Calculations on an O atom (in C4H10AlO2; bonded to C and Al; one of 2 alike) of the adsorbed product of the step O-AlMe(OiPr)* + H2O2 → O-Al(OMe)(OiPr)* + H2O (earlier: AlMe2(OiPr) monomer binds at O-H and loses Me as CH4) on hydroxylated α-Al2O3(0001), with 15.3 bridging OH per nm² (coverage 0.73 per nm²) with PBEsol ΔSCF on r²SCAN+rVV10 geometries (remark: not checked against measurements; the product may have lower forms) yield a core-level O 1s binding-energy shift (relative to O bonded to C and Al in gaseous AlMe2(OiPr)) of -1.79 eV.

Calculations on Cr migration by the vacancy mechanism in MoN in Pnma (on Mo's site, paired with a vacancy of Mo, axes b < c < a) with r²SCAN yield a Bader charge of Cr (in the lowest state) of 1.52 e, a magnetic moment of Cr (in the lowest state) of 2.39 μB, a relaxation volume (in the lowest state) of -7.4 Å³ and a shortest Cr-N distance (in the lowest state) of 2.10 Å.

Calculations on HfO2:Se in the polar Pca21 orthorhombic phase, 6.25% anion-site substitution (unstrained Hf32O60Se4 supercell) with r²SCAN+rVV10 (remark: not checked against measurements) yield a Hill bulk modulus of 205 GPa and a Hill shear modulus of 88 GPa.

With r²SCAN ΔSCF, we obtain for a W atom (bonded to 2 O at 1.96 to 2.19 Å and 8 W at 2.71 to 3.31 Å; bonded to the added O; in the electrode's outer plane) at interstitial O (1.3 Å outside the electrode's outer plane) in a stack of monoclinic HfO2(010) between W(110) electrodes with 5.6 more O per nm² (remark: atoms' shifts narrowly missed their lab check; one small model of the interface) a core-level W 4f binding-energy shift (relative to the same atom without the defect) of 0.37 eV.

Calculations on surface reaction Al(CH3)Br* → AlBr* + CH3* over Al-terminated D0_23-ZrAl3(110) with RPBE//rev-vdW-DF2 (remark: this method puts whole depositions too far uphill) yield a reaction energy (each species adsorbed separately) of 0.32 eV.

Calculations on the cadmium-magnesium pair (Cd_Ga–Mg_Ga) in gallium(III) nitride (lowest-energy configuration for each charge state) with r²SCAN (remark: the pair may not be bound; not checked against measurements) yield a relaxation volume (charge -2, Fermi level at the valence band top) of 11.9 Å³, a relaxation volume (charge -2, Fermi level at the conduction band bottom) of 0.5 Å³, a slope of the formation energy with tensile biaxial strain in the (001) plane (charge -2, Fermi level at the valence band top) of -190 meV/%, a slope of the formation energy with tensile strain under uniaxial stress along [100] (charge -2, Fermi level at the valence band top, minimum over orientations) of -65 meV/% and a slope of the formation energy with tensile strain under uniaxial stress along [100] (charge -2, Fermi level at the valence band top, maximum over orientations) of -61 meV/%.

Calculations on the gas-phase dissociation TeMe(OtBu)⁺ → TeMe⁺ + OtBu with ωB97M-V//ωB97X-D3(BJ) (remark: not checked against measurements) yield a dissociation energy at 0 K of 3.05 eV.

Calculations on the carbon-sulfur pair (C_As–S_As) in gallium(III) arsenide (charge 0, atom: C with 4 Ga at 2.02 to 2.06 Å, part of the defect) with r²SCAN ΔSCF (remark: such values missed their lab check; one k-point can split like atoms by about 0.3 eV) yield a core-level C 1s binding-energy shift (relative to C on As's site at charge -1) of 0.31 eV, an initial-state part of the C 1s shift (relative to C on As's site at charge -1) of 0.30 eV and a final-state (screening) part of the C 1s shift (relative to C on As's site at charge -1) of 0.01 eV.

Calculations on the reaction Si-N + HBr → Si-Br + H-N of one molecule with one Si-N bond in amorphous SiOCN network in which 11% of the atoms are hydrogen (simulation cell Si40O40N18C10H14) (at a representative 1.78 Å Si–N bond, attacked Si coordinated by 1 O, 2 N and 1 C, leaving N by 3 Si at 109° and 126° to the bond) with PBE0-D3(BJ) on r²SCAN+rVV10 geometries (remark: the glass is a bond-switching model) yield a computed gap of the cell at Γ (before the molecule comes) of 6.04 eV and a computed gap of the cell at Γ (with the molecule beside it, before it reacts) of 6.04 eV.

With DD-r²SCAN, we obtain for the scandium-vacancy pair (Sc_Al–Va_Al) in aluminum nitride (lowest-energy configuration for each charge state) (remark: not checked against measurements) a lowest principal value of the elastic dipole (positive if it expands the crystal) (charge -2, Fermi level at the valence band top) of -6.1 eV, a middle principal value of the elastic dipole (positive if it expands the crystal) (charge -2, Fermi level at the valence band top) of 27.6 eV and a highest principal value of the elastic dipole (positive if it expands the crystal) (charge -2, Fermi level at the valence band top) of 29.4 eV.

Calculations on the indium-lithium pair (In_Hf–Li_i) in baddeleyite-type hafnia (lowest-energy configuration for each charge state) with HSEsol (remark: the supercell may bias an open shell's anisotropy; not checked against measurements) yield a lowest principal value of the elastic dipole (positive if it expands the crystal) (charge +1, Fermi level at the valence band top) of 3.2 eV, a middle principal value of the elastic dipole (positive if it expands the crystal) (charge +1, Fermi level at the valence band top) of 7.6 eV and a highest principal value of the elastic dipole (positive if it expands the crystal) (charge +1, Fermi level at the valence band top) of 11.0 eV.

Calculations on gaseous GeH2(iPr) (name: dihydrido(isopropyl)germanium) with G0W0@ωB97X-D3(BJ)//ωB97X-D3(BJ) (remark: not checked against measurements) yield a binding energy of occupied level 13 (counted from the highest, with levels of like energy grouped) of 19.6 eV, a binding energy of occupied level 14 (counted from the highest, with levels of like energy grouped) of 22.5 eV and a binding energy of occupied level 15 (counted from the highest, with levels of like energy grouped) of 25.0 eV.

With optB86b-vdW on r²SCAN geometries, we obtain for Au on Zr's site in ZrB2 in P6/mmm (remark: not checked against measurements; may not be converged with the cell's size) a solution energy (against bulk Au and bulk Zr) of 6.53 eV.

Calculations on the zirconium-vacancy pair (Zr_Si–Va_O) in α-quartz silicon dioxide in P3_221, No. 154 (spin-polarized, total moment 0 μB at charge state +2 and 1 μB at charge state +1, not the lowest-energy structure but a metastable one at charge state +1) with HISS (remark: it has rearranged away from the named sites; one charge is never the lowest (negative U); an unsure charge correction; such values missed their lab check) yield a vertical emission energy if radiative (electron capture at charge +2) of 1.75 eV, a vertical photoionization energy (electron release from charge +1) of 5.07 eV, a vertical emission energy if radiative (hole capture at charge +1) of 3.90 eV and a vertical photoionization energy (hole release from charge +2) of 7.22 eV.

With r²SCAN+rVV10, we obtain for a single Ru adatom on Ta(110) with Ge in a quarter of its top layer (remark: the clean slab's structure differs between functionals; the added element's arrangement is assumed) a distance to the nearest Ge atom (at its lowest site) of 2.43 Å, a height above the clean surface's outermost atom (at its lowest site) of 1.20 Å, a Bader charge (at its lowest site) of -0.95 e and a magnitude of its Hirshfeld spin moment (at its lowest site) of 0.00 μB.

With r²SCAN+rVV10//rev-vdW-DF2, we obtain for the loss of one H atom from adsorbed CH3CH2I to the Mo(110) surface, leaving CH3CHI* and H*, at a CH2CHCHCH2 precoverage of 1.8 per nm² (supercell area of 1.12 nm²) (remark: the same calculation in rev-vdW-DF2 missed its lab check on clean surfaces' barriers; the layer has a lower arrangement that the search missed; any barrier to entering the layer is left out; only an estimate, as no saddle converged; a reactant or product has no intact minimum; further bonds break past the saddle) an energy of the transition state relative to the gas-phase reactant of -1.18 eV.

Calculations on gaseous MnCp(CO)(OH2) (name: aqua(carbonyl)(cyclopentadienyl)manganese) with PBE0-D3(BJ)//ωB97X-D3(BJ) (remark: a ground state's spin is unsure) yield an electronic energy of the triplet relative to the quintet of 0.15 eV.

With LC-ωPBE-D3(BJ)/SMD//B3LYP-D4, we obtain for Si-O bond breaking by H2O, with assistance from NH3, in the water-solvated Si(OSiH3)3-OH cluster model of SiO2 (3 extra explicit H2O, [etchant] = 1 M, associative pathway) (remark: this method missed its lab check; the change with temperature is unreliable) a log10 of the Eyring rate per bond in s⁻¹ (80 °C, 1 mol/L of etchant) of 1.7.

Calculations on the reaction WH2Cp2(g) + 4 CH3CH2OH(g) → W(s) + 4 CH3CHO(g) + 5 C2H4(g) with optB88-vdW//rev-vdW-DF2 (remark: this method missed its lab check, putting depositions too far uphill) yield an electronic reaction energy of 2.79 eV, a reaction free energy with each gas at 1 bar (200 °C) of -1.06 eV, a reaction free energy with each gas at 1 bar (300 °C) of -1.77 eV and a reaction free energy with each gas at 1 bar (400 °C) of -2.48 eV.

Calculations on interstitial C in Ni2Al3 in P-3m1 (another low site, C next to 5 Al, host Ni displaced off the lattice sites, 0.71 Å from the nearest ideal Ni site) with r²SCAN+rVV10 on rescaled r²SCAN geometries (remark: not checked against measurements) yield a relative energy (above r2SCAN's most stable site, which has C next to 1 Ni and 4 Al; without zero-point energy) of 0.04 eV.

Calculations on Br-doped 2H-MoTe2 (P63/mmc) with 1% of Te sites substituted (2.6×10²⁰ cm⁻³) (bulk layered crystal, periodic neutral dopants, undoped r2SCAN+rVV10 lattice, site symmetry m, no SOC) with r²SCAN on r²SCAN+rVV10 geometries (remark: not checked against measurements; another form is close in energy, and other methods may prefer it) yield a shift of the valence band edge on doping (aligned at the host's cores) of -0.008 eV, a spectral weight kept by the valence band edge of 99 %, a share of the valence band edge on Br of 0.1 %, a spin splitting of the valence band edge (minority minus majority) of 0.014 eV, a shift of the conduction band edge on doping (aligned at the host's cores) of -0.001 eV and a spectral weight kept by the conduction band edge of 92 %.

With r²SCAN, we obtain for N on O's site next to interstitial H in alpha-quartz GeO2 in P3121 (charge 0, C1 symmetry, local vibrational mode: the highest of 3, mainly a stretch of N-H) a harmonic wavenumber of 3417 cm-1, a harmonic wavenumber (D in place of the defect's H) of 2496 cm-1 and a harmonic wavenumber (¹⁵N in place of ¹⁴N at the defect's N) of 3410 cm-1.

With rev-vdW-DF2, we obtain for the reaction NiCp(NO)* → Ni(cyclo[CCHCHCHCH])(NO)* + H* on Si-terminated NiSi2(111) precovered with 15.6 Si per nm² (supercell area of 1.15 nm²) (remark: this method missed its lab check on clean surfaces' barriers; the surface itself rearranges) an activation barrier from the adsorbed reactant of 1.93 eV, an energy of the transition state relative to the gas-phase reactant of 0.53 eV and an energy of the transition state less that on the clean surface, both relative to the gas of 0.80 eV.

Calculations on a lithium substitutional on silicon (Li_Si) in orthorhombic dinickel silicide in Pnma, No. 62 with RPBE on r²SCAN geometries (remark: not checked against measurements) yield a solution energy (against bulk Li and bulk Si) of 0.80 eV.

Calculations on the zinc-zinc pair (Zn_Ga–Zn_Ga) in beta-gallium(III) oxide (lowest-energy configuration for each charge state) with DD-r²SCAN (remark: not checked against measurements) yield a relaxation volume (charge 0) of 8.6 Å³, a slope of the formation energy with tensile biaxial strain in the (001) plane (charge 0) of -226 meV/% and a slope of the formation energy with tensile strain under uniaxial stress along [100] (charge 0) of -129 meV/%.

With DD-RSH-CAM, we obtain for an interstitial ruthenium atom (Ru_i) in tetragonal zirconium orthosilicate in I4_1/amd, No. 141 (remark: a lower state may be missing; this method missed its lab check on levels) an emission width at 300 K (hole capture at charge +1) of 0.87 eV.

With HSE06, we obtain for C on Si's site near the interface of SiO2 on 4H-SiC(11-20) (2.1 Å into the amorphous SiO2 from interface 2, at a site bonded to 4 O) (remark: one site in one model) a net spin moment (charge state 0) of 0.00 μB, a length of the C atom's shortest bond, to O (charge state 0) of 1.368 Å and an intrinsic atomic orbital (IAO) charge of the C atom (charge state 0) of 0.80 e.

Calculations on gaseous ZnCl(OMe) (name: chloro(methoxo)zinc) with binary-encounter-Bethe (BEB) theory on G0W0 levels//ωB97X-D3(BJ) (remark: this method missed its lab check) yield a peak total electron-impact ionization cross section of 10.9 Å².

Calculations on CH3N(CH3)CHCH adsorbed on the Co/Si-terminated CoSi2(110) surface with rev-vdW-DF2 (remark: this method missed its lab check) yield a formation energy (against CH4(g), NH3(g) and H2(g)) of 3.10 eV.

Calculations on the first transition state in the aqueous cleavage of the Si-O bond of Si-OH at a corner of the cage Si4O6, whose other corners bear H (a cluster model of SiO2) by water (3 further explicit waters, in pure water, associative path; at this point: Si-O forms) with ωB97M-V/SMD//B3LYP-D4 yield a Si-O Wiberg bond order (bond to the leaving group) of 0.81, an intrinsic atomic orbital charge on the central Si of 1.89 e, an intrinsic atomic orbital charge on the leaving O of -0.88 e and a Si-O Wiberg bond order (forming bond) of 0.20.

Calculations on wurtzite GaN alloyed with Ca and Sn at 4.17% and 4.17% of the cation sites, respectively (no applied stress, one SQS realization with cell contents Ga44Ca2Sn2N48) with r²SCAN+rVV10 yield a density of 6.016 g/cm³, an effective polar phonon frequency (perpendicular to c) of 542 cm-1 and an effective polar phonon frequency (along c) of 515 cm-1.

Calculations on an O atom (bonded to 1 In, 1 Ga and 1 Zn; to 1 In and 2 Ga without the defect; 3.70 Å from the defect) at interstitial H (charge -1; as a hydroxyl; nearest metals Zn at 2.3 Å, Ga at 2.6 Å, In at 2.7 Å, In at 2.7 Å and In at 2.8 Å) in amorphous In-Ga-Zn oxide (In:Ga:Zn = 1:2:1) with r²SCAN (remark: not checked against measurements; a learned potential made the glass; metals trap two of the electrons, and in HSE06 such forms are almost never as stable as charge +1; includes a lasting rearrangement of the glass; without the cell's charged background, about 0.2 eV higher per unit of positive charge; with the core hole its sign may differ) yield an initial-state O 1s binding-energy shift (relative to its element's mean in the defect-free film) of -0.74 eV and an initial-state O 1s binding-energy shift (relative to the same atom without the defect) of -0.82 eV.